DFT results

## H-covered Si(100)-p(2×1) with all dimers doubly occupied (one H per dimer Si), surface Si atom (bonded to 3 Si, and to Ru of the adsorbate; 1.4 Å below the adsorbate-free surface's top heavy atom) beside reacted RuO4 (split into O2Ru (on Si) and 2 × O (on Si)), surface coverage 0.85 nm⁻²
r2SCAN+rVV10 results
remark: other products may be lower
minimum bond distance r$_{min}$(Si–Si): 2.28 Å
Si-Si bond length (max): 2.37 Å
Si–Ru bond length to the adsorbate: 2.30 Å